Calculated properties

amorphous 4:2:3 indium-gallium-zinc oxide, In atom (neighbours O at 2.10, 2.16, 2.16, 2.27 and 2.36 Å; H at 1.84 Å; nearest metal Ga at 2.85 Å; 1.84 Å from the defect) at an O vacancy holding two H (charge 0; as two H on metals; the missing O was bonded to 3 In and 1 Zn; nearest metals Zn at 2.1 Å, In at 2.2 Å, In at 2.3 Å, In at 2.5 Å and Zn at 3.1 Å) by r2SCAN ΔSCF (remark: not checked against measurements; a learned potential made the glass) => core-level In 3d binding-energy shift (relative to its element's mean in the defect-free film) 0.13 eV
one Ru dopant at a first-layer Ti lattice site of the Ti(0001) slab by rev-vdW-DF2 (remark: this method missed its lab check on pure metals; magnetic, but relaxed without spin) => substitution energy (Ru taken from solid Ru, Ti returned to solid Ti) -0.87 eV, segregation energy (from the like site 4.5 Å deep, negative if this site is favored) -0.29 eV
a-HfO₂ terminated by OH at an areal density of 6.7 nm⁻², band of the O-H stretch of hydrogen-bonded OH bonded to two Hf (the lower in wavenumber of 2 such; one mode per cell), 1.2 nm² surface cell by r2SCAN+rVV10 (remark: such values missed their lab check in r2SCAN+rVV10; one small patch, and a learned potential made the glass) => harmonic wavenumber 2575 cm-1, harmonic wavenumber with D in place of H 1882 cm-1
orthorhombic RhSi (Pnma), interstitial oxygen (Oᵢ) by RPBE + defect scattering theory (remark: not checked against measurements; only the initial slope, as a whole at.% may add far less) => residual resistivity in the dilute limit (averaged over directions) 173 μΩ cm per at.%
gaseous Mo(NtBu)Me⁺, triplet, cation of: (tert-butylimido)(methyl)molybdenum by PBE0-D3(BJ)//ωB97X-D3(BJ) (remark: the singlet is spin-contaminated, so the true gap is probably about twice this) => electronic energy of the singlet relative to the triplet 0.40 eV
zinc-blende AlAs (No. 216), Br replacing As by HSE06 (remark: a charge may not be stable) => emission width at 300 K (hole capture at charge +1) 0.39 eV
2×1-reconstructed clean Si(001) surface at −3.0% biaxial in-plane strain, reaction SiH2Cl2(g) → SiHCl2* + H* (dissociative adsorption) at the two atoms of one dimer (bare Si and bare Si), 2.22 nm² supercell by rev-vdW-DF2//r2SCAN+rVV10 (remark: r2SCAN+rVV10 missed its lab check on barriers) => activation barrier (from the adsorbed state) 0.35 eV, transition-state energy (relative to the separated reactants) -0.12 eV, reverse barrier 2.01 eV, overall barrier (largest rise from any state to a later one) 0.35 eV
the reaction CH* → C* + H* on Co/Si-terminated CoSi(100) by rev-vdW-DF2 => C-H distance in the transition state (breaking bond) 1.77 Å, magnitude of the transition state's imaginary frequency (rigid slab) 1017 cm-1, net Bader charge on the adsorbate in the transition state -1.83 e, zero-point correction to the forward barrier -0.19 eV
[PtCl₂(OH)₂(H₂O)₂](aq) + H⁺(aq) + Cl⁻(aq) = [PtCl₃(OH)(H₂O)₂](aq) + H₂O by r2SCAN-D4/SMD//B3LYP-D4 with 12 explicit outer waters (remark: not checked against measurements, and ωB97M-V/SMD's mean absolute error on binding constants is 1.8 log units) => log10 of the equilibrium constant at 25 °C 2.8
H₂S on Cl-terminated Si₀.₅Ge₀.₅(100)-(2×1), with one Cl per dimer atom, molecular adsorption, coverage 0.82 nm⁻² by RPBE-D3//r2SCAN+rVV10 (remark: not checked against measurements; one random arrangement of the alloy) => adsorption energy (negative if bound) -0.16 eV
reaction Al(C2H5)3Cl* + TiCpCl2* → Ti(C2H5)CpCl2* + Al(C2H5)2Cl* on Al-terminated γ-TiAl(110) by harmonic transition-state theory on r2SCAN+rVV10//rev-vdW-DF2 (remark: the same calculation in rev-vdW-DF2 missed its lab check on barriers; a lower path, on which other bonds change too, may exist; only an estimate, as no saddle converged; the slab's lower magnetic state isn't used; further bonds break past the saddle) => log10 of the backward rate constant in s⁻¹ (300 °C, per site at unit coverages) -0.8
O at the Ru(0001)/Si-terminated 3C-SiC(111) coincidence interface, 1 solute per 0.76 nm², 4:3 surface unit cell match, twist angle 30°, SiC strain 1.4% and 1.4% by r²SCAN (remark: not checked against measurements; an idealized interface, with no sites tried inside the SiC) => segregation energy from an interstitial site in bulk Ru (negative if bound) (most stable site) -2.77 eV
reaction cyclo[C(CH3)(O)CHCHCHCH]* → (MeCp)* + O* on Ir(111) by optB88-vdW//rev-vdW-DF2 (remark: not checked against measurements) => reaction energy (each species adsorbed separately) -0.38 eV
the gas-phase dissociation MoSCl2 → MoSCl + Cl by CCSD(T)//ωB97X-D3(BJ) (remark: not checked against measurements; some of this molecule's thresholds have a large triples correction) => bond dissociation energy at 0 K 4.10 eV
CF adsorbed on the clean Ru(0001) surface, molecular adsorption, coverage 0.99 nm⁻² by vdW-DF2 => shortest bond from adsorbate C to surface Ru 2.05 Å
amorphous InGaZnO4 (cooled at 270 K/ps), O atom (bonded to 2 In, 1 Ga and 1 Zn; to 1 In, 1 Ga and 1 Zn without the defect; 3.36 Å from the defect) at interstitial H (charge -1; as a hydroxyl; nearest metals Zn at 2.6 Å, In at 2.6 Å, In at 2.7 Å, Ga at 3.0 Å and In at 3.4 Å) by LAK on r2SCAN geometries (remark: such values missed their lab check; a learned potential made the glass; metals trap two of the electrons, and in HSE06 such forms are almost never as stable as charge +1) => quadrupole coupling C_Q of ¹⁷O 1.12 MHz